DFT results

Sc4GeTe3 (Cmmm, #65) by r2SCAN+rVV10 -> bulk modulus B 71 GPa
copper(I) antimonide (Cu3Sb) (P21/c, #14) by PBEsol -> volume per atom 15.9 Å^3/atom
Mg2Ti3Se8 (P213) by r2SCAN -> calculated band gap Eg 0.73 eV
BeZrTe (Cmcm, #63) by r2SCAN -> magnetic moment 0.00 μB per atom
NdMg3 (Fm-3m, #225) by r2SCAN -> formation energy from the elements -0.15 eV/atom
Ta3V3C (Fd-3m, #227), (110) surface by r2SCAN -> surface energy 3.03 J m⁻²
LiPb4GdTh6Cl36 (P-3, #147) by r2SCAN+rVV10 -> crystal density 4.20 g/cc, energy above the convex hull of competing phases 81 meV/atom, cohesive energy 4.38 eV/atom
La23RuO26(O2)11 (Pm, #6) by r2SCAN -> volume per atom 15.4 Å^3/atom
KBaCuTeO6 (Imm2) by r2SCAN+rVV10 -> volume per atom 15.8 Å^3/atom
K12Ti12TeS29 (C2, #5) by r2SCANh -> formation energy from the elements -1.56 eV/atom
TlHf9TaO21 (P-1, #2) by HSE06 -> calculated band gap Eg 3.42 eV
LaBiW2O9 (P21/c, #14), without spin polarization by r2SCAN -> volume per atom 13.7 Å^3/atom